Computed values

crystal	space group	case	method	atomic volume [Å^3/atom]
Be2PbS3	P-3m1	-	GGA-PBEsol	15.9
HfV2SiC4	P3m1	at 4 GPa	PET-OMAD-S (machine-learned potential)	11.6
Cd2MgSe2Te	P3m1	-	LDA	28.5
TaMo3Se6Te2	Cm	uniaxial [100] strain of -1%	r2SCAN+D3(BJ)	21.9
ordered GeSe0.25Te0.75	Cm	ε_biax = -3.6% in the (001) plane	GGA-PBEsol	24.4
AlIn2GaP3Sb	Pm	ε_biax = +1.6% in the (001) plane	r²SCAN	25.7
InAl5P6	C222	ε_biax = -0.75% in the (001) plane	PET-MAD-S 1.6+D3(BJ) (machine-learned potential)	20.9
BaSbAs2	C2/m	at 4 GPa	r²SCAN	27.7